Computed values

Calculations on a freestanding sheet of BO2N (uniaxial ΔL/L_0 = +0.5% along the in-plane direction orthogonal to a shortest lattice vector) with rev-vdW-DF2 (remark: doubtful) yield an IP of 7.8 eV. Calculations on a freestanding sheet of PbSeO3 with DFT-PBE yield an IP of 5.6 eV.